DFT results

crystal, space group, theory, result
CePo2, P4/nmm, HSE06, calculated band gap 0.00 eV
monoclinic BeFO4PRa, Cc, r2SCAN, mean electron effective mass 0.43 m_e
trigonal MgPt2Si2Zn3, P3m1, r2SCAN, nearest neighbours (Pt–Si) 2.42 Å; nearest neighbours (Pt–Zn) 2.61 Å; nearest neighbours (Mg–Pt) 2.70 Å; nearest neighbours (Zn–Si) 2.72 Å
monoclinic Ba3N7P3, P2/c, r2SCAN, shear modulus 45.5 GPa; Young's modulus 118 GPa; Poisson ratio 0.30; density 5.11 g/cm³; hydrostatic bulk modulus 94.3 GPa; universal anisotropy index 1.6